First-principles data

## orthorhombic Ag$_3$Au [Pnma], Ga incorporated on the Au sublattice, 1 in 8
r2SCAN+SOC results
density of states N(E) averaged over approximately E$_F$ ± 0.4 eV: 0.261 states/eV per atom

## cubic Fe$_4$GaSc [F$\bar{4}$3m]
DFT-PBEsol results
density of states N(E) averaged over approximately E$_F$ ± 0.4 eV: 0.843 states/eV per atom
spin polarization near the Fermi level: -7.17 %
maximum site-projected spin moment: 1.653 μ_B